Computed values

r2SCAN+rVV10 gives a top Si atom (originally bonded to 4 O) carrying 3 acnac (the surface has 3 H on its O atoms; acnac = 4-iminopent-2-en-2-olate) on a-SiO2 with free OH at 1.4 per nm² (A = 1.45 nm² per surface cell) (remark: a state is an ion pair, not a neutral adsorbed molecule; a state may be metastable; another bridge of the slab opens too; one patch of a glass that a learned potential made; the site is in a strained three-membered ring; the surface is metastable, as it has a lower form) a Bader atomic charge of Si of 3.31 e, a summed ligand Bader charge of -2.36 e, a Δz of the Si atom (positive outward) of 2.59 Å and a number of unbroken bonds between the Si atom and the surface of 0.0.
LAK predicts that Si on Mo's site in a stack of amorphous Al2O3 between Mo(110) electrodes with 6.2 more O per nm² (in the electrode's outer plane at interface 1, at a site bonded to 6 Mo + 3 O, 8.9×10¹³ per cm²) (remark: one site in one model) has a q_B(Si), the net Bader charge of -0.49 e.
r2SCAN meta-GGA predicts that Si on Al's site in α-Al2O3 (R-3c) (remark: this charge state isn't settled) has a Bader charge on Si for defect charge state q = +1 of 3.32 e and a Bader charge on Si for defect charge state q = -1 of 1.57 e.
r2SCAN+rVV10 predicts that Si in an interstitial position in trigonal tellurium (P3121) has a Bader charge on Si for defect charge state q = +2 of 0.58 e, a Bader charge on Si for defect charge state q = +1 of 0.76 e and a Bader charge on Si for defect charge state q = 0 of 0.65 e.
r2SCAN meta-GGA gives Si at the Zr position in monoclinic zirconia a Bader charge on Si for defect charge state q = 0 of 3.28 e, a Bader charge on Si for defect charge state q = -1 of 2.51 e and a Bader charge on Si for defect charge state q = -2 of 1.90 e.
r2SCAN meta-GGA gives Si in an interstitial position in aluminum arsenide a Bader charge on Si for defect charge state q = +2 of 0.06 e, a Bader charge on Si for defect charge state q = +1 of -0.33 e, a Bader charge on Si for defect charge state q = 0 of -0.53 e and a Bader charge on Si for defect charge state q = -1 of -1.13 e.
r2SCAN+rVV10 predicts that interstitial Si in h-BN (P63/mmc) has a Bader charge on Si for defect charge state q = +2 of 1.57 e, a Bader charge on Si for defect charge state q = +1 of 0.77 e, a Bader charge on Si for defect charge state q = 0 of 0.48 e, a Bader charge on Si for defect charge state q = -1 of 0.48 e, a Bader charge on Si for defect charge state q = -2 of 0.90 e and a Bader charge on Si for defect charge state q = -3 of 1.33 e.